Calculated properties

LDA predicts that cubic lanthanum hexaboride (space group Pm-3m, #221) has an E_f of -0.5 eV/atom. As measured, LaB6 (Pm-3m) has a formation enthalpy of -400.4 kJ/mol (298 K, solution calorimetry in Pt). rev-vdW-DF2 predicts that orthorhombic Sn2SbNbO6 (space group Pmm2, #25) has an E_f of -1.8 eV/atom. r2SCAN gives HfZr2O6 (space group Immm) an E_f of -3.7 eV/atom. vdW-DF-cx predicts that orthorhombic ZnMgO2 (space group Fmm2, #42) has an E_f of -2.2 eV/atom. RPBE gives rhombohedral AlInSb2 (space group R3m, #160) an E_f of -0.2 eV/atom. r2SCAN gives trigonal Pb2CGe (space group P3m1, #156) (remark: doubtful: it includes the strain energy of another functional's geometry) an E_f of 1.0 eV/atom. PBEsol predicts that orthorhombic Cr3Ge (space group Cmmm, #65) has an E_f of 0.2 eV/atom. r2SCAN gives Pb5C4Ge (space group R3m) (remark: doubtful: it includes the strain energy of another functional's geometry) an E_f of 1.2 eV/atom. r2SCAN gives orthorhombic SnCd3Se2Te2 (space group Pmmm, #47) an E_f of -0.5 eV/atom. PBEsol predicts that trigonal AlIn2N2As (space group P3m1, #156) has an E_f of -0.3 eV/atom. PBE+D3(BJ) gives trigonal Ti2Sn2S7Se (space group P3m1, #156) an E_f of -0.9 eV/atom. SevenNet-l3i5 (machine-learned potential) gives cubic Co5Ti3 (space group Im-3m, #229) an E_f of -0.4 eV/atom. PBE gives Sb2RuAlO6 (space group C2/m) (remark: doubtful: it includes the strain energy of another functional's geometry) an E_f of -1.3 eV/atom. PBEsol predicts that orthorhombic CdMnB4H16 (space group Cmm2, #35) has an E_f of 0.0 eV/atom. PBEsol+D3 predicts that tetragonal copper monoxide (space group P42/mmc, #131) has an E_f of -0.5 eV/atom. In experiments on CuO (C2/c), the formation enthalpy is -156.1 kJ/mol, or -0.8089 eV/atom (298 K). LDA gives monoclinic NbCrTe4 (space group P2/m, #10) an E_f of -0.2 eV/atom. LAK gives tetragonal Pb3Sn2Ge5 (space group I-4m2, #119) an E_f of 0.1 eV/atom. LDA gives Ti3PtSi4 (space group Pm) (remark: doubtful: it includes the strain energy of another functional's geometry) an E_f of -0.7 eV/atom. PBE+U gives NaYMnO4 (space group Pbcm) an E_f of -2.6 eV/atom. MACE-MPA-0 (machine-learned potential) predicts that cubic IrSrPb2O6 (space group Fm-3m, #225) has an E_f of -1.4 eV/atom. PBE gives TaVO5 (space group I4mm) (remark: doubtful: it includes the strain energy of another functional's geometry) an E_f of -2.4 eV/atom. r2SCAN predicts that tetragonal PtCo2Fe3 (space group P4/mmm, #123) (remark: doubtful: it includes the strain energy of another functional's geometry) has an E_f of -0.2 eV/atom. BLYP predicts that C14 Cr2Ti (remark: doubtful: it includes the strain energy of another functional's geometry) has an E_f of -0.1 eV/atom. PBEsol predicts that In3Al2NP4 (space group R3m) has an E_f of -0.3 eV/atom.